Computed values

According to N12, cubic CaTiIrAl (F-43m) (remark: doubtful) has a low-frequency dielectric constant of 46.7.
At the DFT-PBEsol level, hexagonal CsClF2 (P6_3/mmc) shows a low-frequency dielectric constant of 6.4.
According to DFT-PBEsol, rock-salt BaS (Fm-3m) (+2.4% biaxial strain in the (111) plane, other dimensions held) has a low-frequency dielectric constant of 16.3. As measured, unstrained BaS (Fm-3m) has a static permittivity of 11.3.
At the DFT-PBEsol level, rhombohedral BaIn2SnO6 (R-3) shows a low-frequency dielectric constant of 10.3.